compound, space group, method, formation enthalpy [eV/atom]
CoGa6O, "R-3m, no. 166", r2SCAN meta-GGA, -0.31